DFT results

According to DFT (r2SCAN), IrAsSe (P2$_{1}$3) has an effective mass of electrons of 1.10 m_e. According to DFT (r2SCAN), Pr$_{5}$O$_{4}$(TeO$_{3}$)$_{2}$Br$_{3}$ (C2/m) has an effective mass of electrons of 1.10 m_e. At the DFT (r2SCAN) level, BaCu$_{5}$P$_{3}$ (Cmcm) shows an electronic density of states at the Fermi level N(E$_{F}$) of 0.36 per eV per atom. According to DFT (r2SCAN), CaPd$_{2}$Sb (Pnma) has an Im ε$_{inter}$ at ħω = 0.5 eV of 16, an Im ε$_{inter}$ at ħω = 0.75 eV of 21, an Im ε$_{inter}$ at ħω = 1 eV of 20, an Im ε$_{inter}$ at ħω = 1.25 eV of 17, an Im ε$_{inter}$ at ħω = 1.5 eV of 17 and an Im ε$_{inter}$ at ħω = 2 eV of 19. According to DFT (r2SCAN), YSc2Se4 (P2/m) has an unscreened intraband plasma energy of 3.34 eV, a smallest eigenvalue of the unscreened plasma frequency tensor of 2.93 eV, a lowest plasmon energy ħω_pl of 1.27 eV, a width Δ(ħω) of the transparency band above the plasmon of 1.16 eV, a solar energy absorption of an opaque layer of 69 % and a daylight transmittance of a 10 nm film of 80 %. At the DFT (r2SCAN) level, FrBiF$_{6}$ (R$\bar{3}$) shows a hole effective mass in the ab plane of 6.5 m_e and an effective mass of holes in the c direction of 13 m_e. According to DFT (r2SCAN), AgAu$_{6}$Zn$_{4}$ (I$\bar{4}$2m) has an electronic density of states at the Fermi level N(E$_{F}$) of 0.24 per eV per atom. According to DFT (r2SCAN), PuAl2Si2 (Imma) has a magnetic moment per atom of 0.0 μB/atom. At the hybrid DFT (HSE06) level, Pm3Os2O10 (C2/m) (remark: 4f moments left out) shows a largest unsigned sphere-projected magnetic moment among osmium sites of 0.68 μ_B. According to r2SCAN+rVV10, GeO$_{2}$N (P2/m) has a Ge 4s electron count per atom (filled states) of 0.6, a Ge 4s-band center vs. VBM (occupied states) of -7.40 eV, a Ge 4p electron count per atom (filled states) of 1.0, a Ge 4p-band center vs. VBM (occupied states) of -4.21 eV, an O 2p electron count per atom (filled states) of 5.0 and an O 2p-band center vs. VBM (occupied states) of -2.36 eV. According to DFT (r2SCAN), BaPd2Si (P63/mmc) has an ε$_{1}$ at 633 nm of -3.1 and an ε″(633 nm) of 8.8. At the DFT (r2SCAN) level, PaFe$_{4}$P$_{12}$ (Im$\bar{3}$) shows an average Bader volume per Pa atom of 18.2 Å^3, an average Bader volume per Fe atom of 9.8 Å^3 and an average Bader volume per P atom of 14.6 Å^3.